Mo₄GaTe₄S₄ in I4̄m2 was studied in DFT-LDA, where its density of states within about 0.4 eV of the Fermi energy equals 0.607 states/eV per atom, its near-EF spin polarization equals -5.09 % and its largest on-site spin moment equals 0.168 μ_B. Within HSE06 hybrid DFT, the (100) surface of EuRhSi3 in I4mm (6.2 Å film) is found to have a calculated band gap of 0.00 eV. Within r²SCAN+SOC, Al substituting for Ni in NbNiB2 in Pnma (12.5% Al) is found to have a density of states within about 0.4 eV of the Fermi energy of 0.347 states/eV per atom. Substitutional tin on the indium site in Sr-Mg-In compound SrMg₅In₂ in Immm (1/6 substitution) was studied in optB86b-vdW, where its density of states within about 0.4 eV of the Fermi energy equals 0.383 states/eV per atom. Within PBEsol+DMFT, 1T-NbSe2 in P-3m1 is found to have a maximum PM-phase persistent d-shell moment of 0.167 μ_B and a largest unscreened (instantaneous) d-shell local moment of 1.708 μ_B. Within HSE06 hybrid DFT, the (11-20) surface of Zr2GaC in R3m (4.9 Å film) is found to have a density of states within about 0.2 eV of the Fermi energy of 0.468 states/eV per atom. The (10-11) surface of HfCo6Si6 in P6/mmm (3.7 Å film) was studied in r²SCAN+rVV10, where its density of states within about 0.2 eV of the Fermi energy equals 0.841 states/eV per atom. Within GW (G₀W₀@r²SCAN), the magnesium zinc tin oxide MgZnSnO₄ in Cm is found to have a calculated maximum gap around the Fermi energy of 2.316 eV and a calculated energy separation between the highest filled and lowest empty states of 2.316 eV. Within PBEsol+DMFT, NiPtS2 in I4122 is found to have a maximum PM-phase persistent d-shell moment of 0.283 μ_B, a largest unscreened (instantaneous) d-shell local moment of 1.019 μ_B and a ratio of the quasiparticle effective mass to the band mass of 1.562. Within DFT (PBEsol), Ir substituting for Si in diamond cubic Si in Fd-3m (1 in 54) (remark: doubtful) is found to have a ΔE_sub of 0.29 eV. Within EAM (force field), the (010) surface of PtNi2Cu3 in Cm (3.9 Å film) is found to have a surface energy γ of 2.25 J m-2. Within r2SCAN meta-GGA, substitutional aluminum on the boron site (6-fold site) in iridium boride IrB₃ in P6₃/mmc (1/54 substitution) is found to have a density of states within about 0.4 eV of the Fermi energy of 0.387 states/eV per atom. Within DFT (PBEsol), ordered Cd₀.₇₅Zn₀.₂₅S₀.₅Te₀.₅(112̄0) surface in P3m1 (6.4 Å thin film) is found to have a calculated minimum vertical band gap of 1.824 eV. Substitutional selenium on the tellurium site (site 1 of 2) in ordered Mg₀.₅Cd₀.₅Te in Pmc2₁ (6.25% Se substitution) was studied in DFT (PBEsol), where its calculated maximum gap around the Fermi energy equals 1.414 eV and its calculated energy separation between the highest filled and lowest empty states equals 1.414 eV. Within MACE-MPA-0 (machine-learned potential), substitutional copper on the platinum site in V-Pt compound V₇Pt in Im3̄m (1/4 substitution) is found to have a ΔE_sub of 1.85 eV. the lead hafnium tin oxide Pb₂HfSnO₆ in R3 was studied in r²SCAN+rVV10, where its calculated maximum gap around the Fermi energy equals 3.453 eV and its calculated energy separation between the highest filled and lowest empty states equals 3.453 eV.